| Formula | Symmetry | Theory | Result |
|---|---|---|---|
| tetragonal Cr2 Ir1 Ni1 | P4/mmm, no. 123 | r2SCAN meta-GGA | unsigned on-site spin magnetic moment (Cr, w/ SOC) 2.50 μ_B |
| monoclinic Fe1 Li4 O6 Pb1 | C2, no. 5 | r²SCAN+U | unsigned on-site spin magnetic moment (Fe, w/ SOC) 3.34 μ_B |
| TiTaO4 | Pc | r²SCAN+U | unsigned on-site spin magnetic moment (Ti, w/ SOC) 0.69 μ_B; total spin moment (SOC included) 1.00 μB per formula unit |
| MnCu15Au4 | P4/mmm | r2SCAN meta-GGA | unsigned on-site spin magnetic moment (Mn, w/ SOC) 3.88 μ_B |